Simulation summary

1. BaSr2AsN (P4/mmm): r²SCAN+rVV10 5p orbital population per Ba atom (occupied states) 5.9, centre of gravity of the occupied Ba 5p states with respect to the Fermi energy -13.46 eV, 4s orbital population per As atom (occupied states) 1.8, centre of gravity of the occupied As 4s states with respect to the Fermi energy -9.98 eV, 4p orbital population per As atom (occupied states) 4.8, centre of gravity of the occupied As 4p states with respect to the Fermi energy -1.97 eV
2. orthorhombic Tl2SnVF6 (Pmmn): r²SCAN+U net spin moment 0.30 μ_B/atom